Computed values

r²SCAN predicts that a neutral Sr vacancy defect in SrTiO₃ in R3̄c (40-atom cell) has a computed widest gap near the Fermi level of 2.397 eV and a computed gap between filled and empty levels of 0.000 eV. When undoped SrTiO3 (Pm-3m) is measured, the band gap is 3.2 eV (298 K). HSE predicts that the (001) surface of Rb2K2OBr2 in I4/mmm (8.6 Å film) has a computed band gap of 2.3 eV. r²SCAN gives a (110)-oriented YZrZn₂ surface in P4/mmm (9.6 Å film) a mean distance to the nearest neighbour of 2.865 Å, a distance between the film's outermost nuclei of 7.814 Å and a shortest distance between two atoms of 2.778 Å. HSE06+D3 predicts that In₄S₂Se₃Te in Pm has a mean spacing of the layers of 9.847 Å. HSE predicts that F substituting for O in La5Si3O in P63/mcm (1 in 4) has a density of states within about 0.4 eV of the Fermi level of 0.449 states/eV per atom. mBEEF predicts that a (010)-oriented RbVO₃ surface in Pbcm (11.3 Å film) has an electron affinity of 3.4 eV. r2SCAN+rVV10 gives a two-dimensional (2D) nanosheet of ZrS₂Br₂ an electron affinity of 4.5 eV. SG4 gives a (001)-oriented BiInS₃ surface in Pnma (13.0 Å film) (remark: doubtful: it includes the strain energy of another functional's geometry) a surface energy of 0.1 J/m2.